Pd₂Bi intermetallic in No. 63; r2SCAN meta-GGA; number of electrons in occupied 4d states per Pd atom 9.4; barycentre of the filled part of the Pd 4d band referenced to the Fermi energy -2.82 eV; number of electrons in occupied 6s states per Bi atom 1.8; barycentre of the filled part of the Bi 6s band referenced to the Fermi energy -11.15 eV; number of electrons in occupied 6p states per Bi atom 3.0; barycentre of the filled part of the Bi 6p band referenced to the Fermi energy -4.03 eV
In₄GaBi₂ intermetallic in No. 65; r2SCAN+rVV10; number of electrons in occupied 5s states per In atom 1.3; barycentre of the filled part of the In 5s band referenced to the Fermi energy -4.77 eV; number of electrons in occupied 5p states per In atom 1.7; number of electrons in occupied 4s states per Ga atom 1.5; barycentre of the filled part of the Ga 4s band referenced to the Fermi energy -4.78 eV; number of electrons in occupied 4p states per Ga atom 1.6
La₂RhPd intermetallic in No. 38; r2SCAN meta-GGA; number of electrons in occupied 4d states per Pd atom 9.2; barycentre of the filled part of the Pd 4d band referenced to the Fermi energy -3.51 eV
BaMn2V2O8 in I41/acd; r2SCAN+U; number of electrons in occupied 5p states per Ba atom 5.9; occupied Ba 5p band center relative to the valence band maximum -11.58 eV; number of electrons in occupied 3d states per Mn atom 5.1; occupied Mn 3d band center relative to the valence band maximum -2.41 eV; number of electrons in occupied 3d states per V atom 2.9; occupied V 3d band center relative to the valence band maximum -4.29 eV
Ba2 F2 S2 Zn1 in No. 115; r2SCAN meta-GGA; number of electrons in occupied 5p states per Ba atom 5.9; occupied Ba 5p band center relative to the valence band maximum -11.59 eV; number of electrons in occupied 3d states per Zn atom 10; occupied Zn 3d band center relative to the valence band maximum -6.04 eV; number of electrons in occupied 3p states per S atom 5.3; occupied S 3p band center relative to the valence band maximum -1.38 eV
La₅AlSn₂ intermetallic in No. 140; r2SCAN meta-GGA; number of electrons in occupied 5d states per La atom 2.2; barycentre of the filled part of the La 5d band referenced to the Fermi energy -1.39 eV; number of electrons in occupied 4f states per La atom 0.1; barycentre of the filled part of the La 4f band referenced to the Fermi energy -0.98 eV; number of electrons in occupied 3p states per Al atom 2.3; barycentre of the filled part of the Al 3p band referenced to the Fermi energy -1.01 eV
zirconium niobium nickel germanide ZrNbNi₂Ge₄ in No. 99; r2SCAN meta-GGA; number of electrons in occupied 4s states per Ge atom 1.3; barycentre of the filled part of the Ge 4s band referenced to the Fermi energy -9.13 eV; number of electrons in occupied 4p states per Ge atom 2.9; barycentre of the filled part of the Ge 4p band referenced to the Fermi energy -3.61 eV
CsUO3Cl in P21/m; r2SCAN meta-GGA; number of electrons in occupied 2p states per O atom 4.4; occupied O 2p band center relative to the valence band maximum -2.54 eV; number of electrons in occupied 3p states per Cl atom 5.5; occupied Cl 3p band center relative to the valence band maximum -1.68 eV